| Crystal | Space group | Case | Theory | Remark | Result |
|---|---|---|---|---|---|
| Si | - | N substitutional paired with a Ni interstitial (N_Si–Ni_i), total magnetic moment 0 μB for q = +1 and 1 μB for q = 0, metastable configuration at q = 0 | r²SCAN | such barriers missed their lab check, and real ones can be far lower | ΔEb for hole capture, q = 0 (classical, from potential energy curves along the configuration coordinate) 0.00 eV; Marcus hole-capture barrier, q = 0 0.00 eV |
| monoclinic ZrO2 | - | substitutional Sn impurity at the Zr site (SnZr), net spin moment: 1 μB for charge -1, 0 μB for charge -2 | DD-r²SCAN | one charge is never the lowest (negative U); from an extrapolated curve; such barriers missed their lab check, and real ones can be far lower | classical e⁻ capture barrier (CCD curve crossing, q_initial = -1) 0.03 eV |
| beta-Ga2O3 | C2/m | vacancy of Ga next to interstitial H, on the Ga site with 4 O neighbours at a mean 1.84 Å, net spin 1 μB at charge +1 and 2 μB at charge 0, in a metastable form at charge +1 | r²SCAN | may be a broken-symmetry spin state; one charge is never the lowest (negative U); the spin is unsure; the host also self-traps holes; from an extrapolated curve; such barriers missed their lab check, and real ones can be far lower | ΔEb for hole capture, q = 0 (classical, from potential energy curves along the configuration coordinate) 0.15 eV; Marcus hole-capture barrier, q = 0 0.14 eV |
| ordered Hf0.5Zr0.5O2 | Pc | substitutional Au impurity at the Hf site (AuHf), net spin moment: 0 μB for charge +1, 1 μB for charge 0 | HISS | from an extrapolated curve; such barriers missed their lab check, and real ones can be far lower | classical e⁻ capture barrier (CCD curve crossing, q_initial = +1) 1.80 eV |
| monoclinic HfO2 | P2_1/c | substitutional Mg impurity at the Hf site paired with an O vacancy (MgHf–VO), O site in a shell of 3 Hf, mean radius 2.08 Å, charge states +1 and 0 with net moments of 1 μB and 0 μB respectively | r²SCAN | one charge is never the lowest (negative U); such barriers missed their lab check, and real ones can be far lower | classical e⁻ capture barrier (CCD curve crossing, q_initial = +1) 1.76 eV |
| 4H-SiC | - | substitutional Mg impurity at the Si site paired with a native C interstitial (Mg_Si–C_i), cubic-like Si lattice site (k), N↑ − N↓ = 1 at charge +1 and 0 at charge 0 (moments in μB), local-minimum but not lowest-energy structure at charge 0 | r²SCAN | it has rearranged away from the named sites; from an extrapolated curve; such barriers missed their lab check, and real ones can be far lower | ΔEb for hole capture, q = 0 (classical, from potential energy curves along the configuration coordinate) 0.00 eV |
| rutile (TiO2) | - | substitutional Ir impurity at the Ti site (IrTi), net spin moment: 0 μB for charge -1, 1 μB for charge -2 | HSE06 | depends on the cell's size; the host also self-traps holes; such barriers missed their lab check, and real ones can be far lower | ΔEb for hole capture, q = -2 (classical, from potential energy curves along the configuration coordinate) 1.83 eV |
| cubic Y2O3 | Ia-3 | interstitial O, net spin 1 μB at charge +1 and 0 μB at charge 0 | r²SCAN | the host also self-traps holes; from an extrapolated curve; such barriers missed their lab check, and real ones can be far lower | ΔEb for hole capture, q = 0 (classical, from potential energy curves along the configuration coordinate) 0.21 eV; Marcus hole-capture barrier, q = 0 0.22 eV |
| antiferrodistortive TiSrO3 | - | substitutional vanadium impurity at the Ti site, net spin moment: 1 μB for charge 0, 2 μB for charge -1 | HISS | the carrier changes its orbital on the way; depends on the cell's size; may include a distortion of the host itself; such barriers missed their lab check, and real ones can be far lower | classical e⁻ capture barrier (CCD curve crossing, q_initial = 0) 0.00 eV; non-radiative electron-capture barrier by Marcus theory, starting from charge state 0 0.00 eV; Marcus hole-capture barrier, q = -1 0.42 eV |
| c-In2O3 | - | substitutional Cd impurity at the In site (CdIn), In site in a shell of 6 O, mean radius 2.19 Å, charge states 0 and -1 with net moments of 1 μB and 0 μB respectively | DD-r²SCAN | such barriers missed their lab check, and real ones can be far lower | classical e⁻ capture barrier (CCD curve crossing, q_initial = 0) 0.77 eV; non-radiative electron-capture barrier by Marcus theory, starting from charge state 0 1.06 eV |
| GaAs | - | W interstitial (W_i), net spin moment: 2 μB for charge +2, 1 μB for charge +1 | HSE06 | from an extrapolated curve; such barriers missed their lab check, and real ones can be far lower | classical e⁻ capture barrier (CCD curve crossing, q_initial = +2) 0.71 eV; ΔEb for hole capture, q = +1 (classical, from potential energy curves along the configuration coordinate) 0.15 eV |
| GaN | - | substitutional Ge impurity at the Ga site paired with a substitutional Mn impurity at the Ga site (GeGa–MnGa), net spin moment: 4 μB for charge +1, 5 μB for charge 0 | r²SCAN | such barriers missed their lab check, and real ones can be far lower | classical e⁻ capture barrier (CCD curve crossing, q_initial = +1) 0.20 eV; non-radiative electron-capture barrier by Marcus theory, starting from charge state +1 0.23 eV; Marcus hole-capture barrier, q = 0 0.07 eV |
| ZnO | - | substitutional Ga impurity at the Zn site paired with an O vacancy (GaZn–VO), total magnetic moment 0 μB for q = +3 and 1 μB for q = +2, metastable configuration at q = +2 | HSE06 | one charge is never the lowest (negative U); the pair isn't bound at some charges; from an extrapolated curve; such barriers missed their lab check, and real ones can be far lower | classical e⁻ capture barrier (CCD curve crossing, q_initial = +3) 0.01 eV; non-radiative electron-capture barrier by Marcus theory, starting from charge state +3 0.03 eV; Marcus hole-capture barrier, q = +2 0.12 eV |
| wurtzite AlN | P63mc | Zn on Al's site next to a vacancy of N, net spin 0 μB at charge 0 and 1 μB at charge -1 | HSE06 | such barriers missed their lab check, and real ones can be far lower | classical e⁻ capture barrier (CCD curve crossing, q_initial = 0) 0.00 eV; non-radiative electron-capture barrier by Marcus theory, starting from charge state 0 0.01 eV |
| GaP | - | substitutional Mo impurity at the Ga site (MoGa), net spin moment: 1 μB for charge 0, 0 μB for charge -1 | HSE06 | such barriers missed their lab check, and real ones can be far lower | classical e⁻ capture barrier (CCD curve crossing, q_initial = 0) 1.50 eV; non-radiative electron-capture barrier by Marcus theory, starting from charge state 0 1.50 eV |
| ZnGaInO4 | P2/m | substitutional Sn impurity at the Ga site paired with a Ga vacancy (SnGa–VGa), no cation disorder, net spin moment per supercell 2 μB in charge state 0 and 1 μB in charge state -1 | HISS | one charge is never the lowest (negative U); the spin is unsure; from an extrapolated curve; such barriers missed their lab check, and real ones can be far lower | ΔEb for hole capture, q = -1 (classical, from potential energy curves along the configuration coordinate) 0.08 eV |
| InP | - | substitutional Ru impurity at the In site (RuIn), net spin moment: 1 μB for charge 0, 2 μB for charge -1 | r²SCAN | one charge would lose its carrier to a band; such barriers missed their lab check, and real ones can be far lower | classical e⁻ capture barrier (CCD curve crossing, q_initial = 0) 0.09 eV; non-radiative electron-capture barrier by Marcus theory, starting from charge state 0 0.09 eV; Marcus hole-capture barrier, q = -1 1.42 eV |
| zinc blende Si0.5Ge0.5 | F-43m | Si vacancy paired with an O interstitial (V_Si–O_i), ordered alloy, total magnetic moment 0 μB for q = 0 and 1 μB for q = -1 | r²SCAN | the same atoms are lower as another defect; from an extrapolated curve; such barriers missed their lab check, and real ones can be far lower | classical e⁻ capture barrier (CCD curve crossing, q_initial = 0) 0.30 eV |
| theta-Al2O3 | - | O vacancy (VO), O site with 3 Al ligands, mean bond length 1.83 Å, net spin moment 1 μB when the charge is +1 and 0 μB when it is 0, metastable geometry at charge 0 | r²SCAN | one charge is never the lowest (negative U); such barriers missed their lab check, and real ones can be far lower | classical e⁻ capture barrier (CCD curve crossing, q_initial = +1) 0.48 eV; non-radiative electron-capture barrier by Marcus theory, starting from charge state +1 0.36 eV; ΔEb for hole capture, q = 0 (classical, from potential energy curves along the configuration coordinate) 0.16 eV; Marcus hole-capture barrier, q = 0 0.16 eV |
| Ge | - | Ga substitutional paired with an In substitutional (GaGe–InGe), net spin moment: 1 μB for charge -1, 0 μB for charge -2 | HISS | the pair isn't bound at some charges; from an extrapolated curve; such barriers missed their lab check, and real ones can be far lower | ΔEb for hole capture, q = -2 (classical, from potential energy curves along the configuration coordinate) 0.32 eV |
| ZnTe | F-43m | Sc on Zn's site, net spin 0 μB at charge +1 and 1 μB at charge 0 | HSE06 | such barriers missed their lab check, and real ones can be far lower | classical e⁻ capture barrier (CCD curve crossing, q_initial = +1) 0.22 eV; non-radiative electron-capture barrier by Marcus theory, starting from charge state +1 0.21 eV |
| rhombohedral perovskite AlLaO3 | - | substitutional N impurity at the O site (NO), total magnetic moment 0 μB for q = +3 and 1 μB for q = +2, metastable configuration at q = +3 | r²SCAN | one charge is never the lowest (negative U); one charge would lose its carrier to a band; one vibration describes it poorly; from an extrapolated curve; such barriers missed their lab check, and real ones can be far lower | classical e⁻ capture barrier (CCD curve crossing, q_initial = +3) 0.00 eV; ΔEb for hole capture, q = +2 (classical, from potential energy curves along the configuration coordinate) 0.65 eV |
| hexagonal La2O3 | - | substitutional Ti impurity at the La site (TiLa), net spin moment: 0 μB for charge +1, 1 μB for charge 0 | DD-r²SCAN | the carrier changes its orbital on the way; the host also self-traps holes; such barriers missed their lab check, and real ones can be far lower | ΔEb for hole capture, q = 0 (classical, from potential energy curves along the configuration coordinate) 1.70 eV; Marcus hole-capture barrier, q = 0 1.41 eV |
| zinc blende ZnS | F-43m | H interstitial (H_i), net spin moment: 0 μB for charge +1, 1 μB for charge 0 | r²SCAN | a lower electronic state was found; one charge is never the lowest (negative U); one vibration describes it poorly; from an extrapolated curve; such barriers missed their lab check, and real ones can be far lower | classical e⁻ capture barrier (CCD curve crossing, q_initial = +1) 0.26 eV; non-radiative electron-capture barrier by Marcus theory, starting from charge state +1 0.30 eV; Marcus hole-capture barrier, q = 0 0.00 eV |